* MgLa2Ir3Ge4 in C222, Sb substituting for Ge (site 1 of 3), 1 in 12: r2SCAN meta-GGA ΔE_sub 0.38 eV
* LaRu2AlO6 in Pmn21, Hf substituting for La, 1 in 4: DFT (PBEsol) (remark: doubtful) ΔE_sub -0.23 eV
* cubic TiF3 in Pm-3m, no. 221, Hf_Ti defect, 1 in 8: DFT (PBEsol) ΔE_sub -0.16 eV
* orthorhombic Pd8In2Bi in Cmmm, no. 65, Zn_In defect, 1 in 6: PET-MAD-S 1.6 (machine-learned potential) ΔE_sub 0.61 eV
* tetragonal BeCd4Te5 in I-4, no. 82, Se_Te defect (next to 4 Cd), 1 in 20: DFT (PBEsol) ΔE_sub -0.38 eV
* cubic CrCo7 in Fm-3m, no. 225, Mn_Cr defect, 1 in 4: DFT (PBEsol) (remark: doubtful) ΔE_sub 0.07 eV
* tetragonal MnPt8 in I4/mmm, no. 139, Ni_Pt defect (next to 1 Mn and 11 Pt), 1 in 24: r2SCAN meta-GGA ΔE_sub 0.01 eV
* Sc5Co2As in Fmmm, Pb substituting for As, 1 in 4: DFT (PBEsol) ΔE_sub 1.81 eV
* tetragonal LaRhP in I41md, no. 109, Cl_P defect, 1 in 10: DFT (PBEsol) ΔE_sub 0.72 eV
* Bi3Te2S in P-3m1, Nb substituting for Bi (next to 3 S), 1 in 18: DFT-LDA (remark: doubtful: it includes the strain energy of another functional's geometry) ΔE_sub 0.10 eV
* monoclinic In2GaP2Sb in Cm, no. 8, Zn_In defect (next to 3 P and 1 Sb), 1 in 12: PET-MAD-S 1.6 (machine-learned potential) ΔE_sub 0.07 eV
* orthorhombic Mg5Sc3 in Cmmm, no. 65, Nb_Sc defect (14-fold site), 1 in 12: r2SCAN+rVV10 (remark: doubtful: it includes the strain energy of another functional's geometry) ΔE_sub 1.34 eV